With hybrid DFT (HSE06), we obtain for Ca2Mg2CN4 (#166) a magnetic moment of 0.00 μB per atom.